formula; symmetry; functional; remark; formation enthalpy [eV per atom]
RhNi3Cu3Al; R3m; SOGGA; doubtful: it includes the strain energy of another functional's geometry; -0.08
Pb2CdS3; No. 139; AM05; doubtful: it includes the strain energy of another functional's geometry; -0.46
HfAuNi4; No. 216; RPA@PBEsol; doubtful: it includes the strain energy of another functional's geometry; -0.41
Y3Pt2Hg3; No. 189; r2SCAN; -; -0.93
Ba2PdNiSb2; No. 187; r2SCAN; -; -0.87
NiPdGe2; No. 11; r2SCAN; -; -0.22
Cu3Pd3C2; No. 155; RPA@r2SCAN; doubtful: it includes the strain energy of another functional's geometry; 0.40
LuNbN2; No. 194; SCAN+rVV10; -; -1.83
AgSnBi; No. 8; PBEsol; -; 0.03
LaYMnRh2; Pmmn; optPBE-vdW; doubtful: it includes the strain energy of another functional's geometry; -0.57
Ca2MgAg4Ga3; P-4m2; PET-MAD-S 1.6 (machine-learned potential); -; -0.31
Zr2NiRu; Pmc21; mBEEF; doubtful: it includes the strain energy of another functional's geometry; -0.53
CeIrAl4Sn2; No. 123; PBEsol; -; -0.45
Ti4TaAl5; No. 123; MACE-MPA-0 (machine-learned potential); -; -0.37
VCoGe; No. 215; PBEsol; -; -0.17
PbCd4Se5; No. 160; r2SCAN; -; -0.68